First-principles data

We ran GGA-PBE on YScNb$_2$O$_8$ in #1 (-1% uniaxial strain along [010]) and found that its E$_{strain}$ is 0.757 meV per atom and its axial stress under uniaxial loading (tensile positive) is -1.958 GPa. When ordered Sc$_{0.5}$Al$_{0.5}$N in #164 (+1.8% shear strain between [1-100] and [0001]) is calculated with GGA-PBEsol, the E$_{strain}$ is 1.617 meV per atom and the σ$_{shear}$ is 2.950 GPa. We ran MACE-MPA-0 (machine-learned potential) on cadmium metastannate (CdSnO$_3$) in #8 (+2% biaxial strain in the (100) plane) and found that its E$_{strain}$ is 9.372 meV per atom and its mean biaxial stress (tension positive) is 5.508 GPa. When ordered Ge$_{0.625}$Si$_{0.375}$ in #25 (+0.75% uniaxial strain along [100]) is calculated with MACE-MPA-0 (machine-learned potential), the E$_{strain}$ is 0.441 meV per atom and the axial stress under uniaxial loading (tensile positive) is 0.850 GPa. When ordered GaTe$_{0.5}$Se$_{0.5}$ in #166 (-1% biaxial strain in the (11-20) plane) is calculated with GGA-PBEsol, the E$_{strain}$ is 1.559 meV per atom and the mean biaxial stress (tension positive) is -1.057 GPa. When Zn$_4$ZrSb$_2$As$_2$ in #123 (+3% biaxial strain in the (001) plane, other dimensions held) is calculated with r²SCAN (remark: doubtful), the E$_{strain}$ is 15.95 meV per atom. When Sr$_2$CP$_2$Cl$_2$ in #12 (-1% biaxial strain in the (001) plane) is calculated with PET-OMat-S+D3(BJ) (machine-learned potential), the E$_{strain}$ is 0.522 meV per atom and the mean biaxial stress (tension positive) is -0.330 GPa. We ran PET-OMat-S (machine-learned potential) on Hf3ZrTi2N6 in P-1 (+1.6% biaxial strain in the (001) plane) and found that its E$_{strain}$ is 7.317 meV per atom and its mean biaxial stress (tension positive) is 6.507 GPa. When ZrTiO4 in Cm (-1.6% uniaxial strain along [010]) is calculated with LDA, the E$_{strain}$ is 1.795 meV per atom and the axial stress under uniaxial loading (tensile positive) is -2.744 GPa. When RuPdNi$_2$Ge$_4$ in #6 (-1.5% biaxial strain in the (001) plane) is calculated with PET-OMat-S (machine-learned potential), the E$_{strain}$ is 4.144 meV per atom and the mean biaxial stress (tension positive) is -3.037 GPa. We ran SevenNet-0+D3(BJ) (machine-learned potential) on GeSi3O8 in C2/m (+0.5% biaxial strain in the (100) plane) and found that its E$_{strain}$ is 0.662 meV per atom and its mean biaxial stress (tension positive) is 2.560 GPa. We ran GGA-PBE on LaYAl$_2$O$_6$ in #121 (-3% biaxial strain in the (001) plane, other dimensions held) and found that its E$_{strain}$ is 28.52 meV per atom and its mean biaxial stress (tension positive) is -14.96 GPa.